Calculated properties

- TiN(100) (clean surface), reaction [C11H19O2]* + Mo(CO)6 → [C11H19O2]Mo(CO)5* + CO at a full inhibitor layer of 2,2,6,6-tetramethyl-3,5-heptanedione (enol) (bound by Hthd → C11H19O2* + ½ H2; 1.7 per nm²), 1.78 nm² periodic slab, gas held at 10 Pa: transition-state theory on rev-vdW-DF2//r2SCAN+rVV10 (remark: not checked against measurements; from a constrained structure, not a true saddle; its electronic state is in doubt; with estimated vibrations) lg(r_net / s⁻¹) per site, competing pathways excluded, T = 150 °C -28.0, lg(r_net / s⁻¹) per site, competing pathways excluded, T = 250 °C -23.0, lg(r_net / s⁻¹) per site, competing pathways excluded, T = 350 °C -19.6
- bare W(110), reaction [C2H6N]* + WF6 → F* + [C2H6N]WF5 at a full inhibitor layer of bis(dimethylamino)dimethylsilane (bound by SiMe2(NMe2)2 → SiC4H12N* + C2H6N*; 1.3 per nm²), 1.48 nm² cell, gas at 10 Pa: transition-state theory on optB88-vdW//r2SCAN+rVV10 (remark: not checked against measurements; a lower path may exist; an unconfirmed saddle; other bonds change too; with estimated vibrations) lg(r_net / s⁻¹) per site, competing pathways excluded, T = 250 °C 1.3, lg(r_net / s⁻¹) per site, competing pathways excluded, T = 400 °C 0.9, lg(r_net / s⁻¹) per site, competing pathways excluded, T = 550 °C 0.7
- a-HfO₂ with a surface OH coverage of 6.7 per nm², reaction O-H* + GaCl3 → O-GaCl2* + HCl, 1.19 nm² periodic slab, gas held at 10 Pa: transition-state theory on r2SCAN+rVV10 (remark: this method missed its lab check on sticking probabilities; a by-product's leaving isn't counted; a lower path may exist; an upper limit; includes a surface proton's move; one patch of a glass that a learned potential made; the adsorbed product is no minimum; the products lie above the transition state; the saddle covers only an earlier part of the step; with estimated vibrations) lg(r_net / s⁻¹) per site, competing pathways excluded, T = 150 °C -2.0, lg(r_net / s⁻¹) per site, competing pathways excluded, T = 250 °C 0.8, lg(r_net / s⁻¹) per site, competing pathways excluded, T = 350 °C 2.6, lg(r_net / s⁻¹) per site, competing pathways excluded, T = 450 °C 3.8
- α-cristobalite SiO2(101) with 4.9 single silanols per nm², reaction O-H* + HfCl4 → O-HfCl3* + HCl at a full inhibitor layer of (dimethylamino)trimethylsilane (bound by SiMe3(NMe2) + H* → SiC3H9* + C2H7N; 2.5 per nm²), less one molecule per cell,, 1.63 nm² cell, gas at 10 Pa: transition-state theory on HSE06-D3(BJ)//r2SCAN+rVV10 (remark: not checked against measurements; from a constrained structure, not a true saddle; with estimated vibrations) lg(r_net / s⁻¹) per site, competing pathways excluded, T = 150 °C 4.1, lg(r_net / s⁻¹) per site, competing pathways excluded, T = 250 °C 3.9, lg(r_net / s⁻¹) per site, competing pathways excluded, T = 350 °C 3.4
- a-Al₂O₃ with a surface OH coverage of 7.2 per nm², reaction SiH3Cl → SiH3* + Cl* (with one of the surface's OH pulled off it and onto the Si in the product's settled form, so that the unit has no bond to the surface), 1.11 nm² periodic slab, gas held at 10 Pa: transition-state theory on HSE06-D3(BJ)//r2SCAN+rVV10 (remark: r2SCAN+rVV10 missed its lab check on sticking probabilities; a lower path may exist; a product has no bond to the surface, and might desorb; includes a surface proton's move; one patch of a glass that a learned potential made; the product can fall back, so it assumes a further step that takes 1 s; the slab has a lower form; with estimated vibrations) lg(r_net / s⁻¹) per site, competing pathways excluded, T = 150 °C -3.4, lg(r_net / s⁻¹) per site, competing pathways excluded, T = 250 °C -3.5, lg(r_net / s⁻¹) per site, competing pathways excluded, T = 350 °C -5.1, lg(r_net / s⁻¹) per site, competing pathways excluded, T = 450 °C -6.3
- bare Ru(0001), reaction Hf(NMe2)4 → C8H23HfN4* + H* (by C-H scission; Hf(NMe2)4 = tetrakis(dimethylamido)hafnium) at a full inhibitor layer of 1-hexene (bound by BuCHCH2 → C6H11* + ½ H2; 4.4 per nm²), less one molecule per cell,, 1.57 nm² cell, gas at 10 Pa: transition-state theory on r2SCAN+rVV10 (remark: not checked against measurements; assumes that the H is carried off; with estimated vibrations) lg(r_net / s⁻¹) per site, competing pathways excluded, T = 150 °C -6.6, lg(r_net / s⁻¹) per site, competing pathways excluded, T = 250 °C -6.6, lg(r_net / s⁻¹) per site, competing pathways excluded, T = 350 °C -6.6
- (2×1)-O/Mo(110) with 1/2 ML of O at 3-fold sites, reaction Hf(NMe2)4 → HfC6H18N3* + C2H6N* (Hf(NMe2)4 = tetrakis(dimethylamido)hafnium) at a full inhibitor layer of butanethiol (bound by BuSH → C4H9S* + ½ H2; 5.0 per nm²), less one molecule per cell,, 1.82 nm² periodic slab, gas held at 10 Pa: transition-state theory on optB88-vdW//r2SCAN+rVV10 (remark: not checked against measurements; from a constrained structure, not a true saddle; the final products' energy is unknown; the inhibitors move aside, over an unknown barrier; the reference layer relaxed to a lower form; with estimated vibrations) lg(r_net / s⁻¹) per site, competing pathways excluded, T = 150 °C -33.6, lg(r_net / s⁻¹) per site, competing pathways excluded, T = 250 °C -28.7, lg(r_net / s⁻¹) per site, competing pathways excluded, T = 350 °C -25.2
- bare (111) face of copper, reaction C8H20NSi* → CH2* + C7H18NSi* at a full inhibitor layer of butyl(dimethylamino)dimethylsilane (bound by SiMe2(nBu)(NMe2) → SiC8H20N* + ½ H2; 1.3 per nm²), in-plane cell area 1.48 nm²: transition-state theory on rev-vdW-DF2//r2SCAN+rVV10 (remark: r2SCAN+rVV10 missed its lab check on layers' densities and losses; an unconfirmed saddle; faster ways of decomposing weren't searched; other bonds change too; the product can fall back, so it assumes a further step that takes 1 s; the products may lie far above their lowest places; the saddle may be that of another motion; with estimated vibrations) lg(r_net / s⁻¹) per site, competing pathways excluded, T = 150 °C -13.7, lg(r_net / s⁻¹) per site, competing pathways excluded, T = 250 °C -11.1, lg(r_net / s⁻¹) per site, competing pathways excluded, T = 350 °C -9.3, lg(r_net / s⁻¹) per site, competing pathways excluded, T = 450 °C -8.0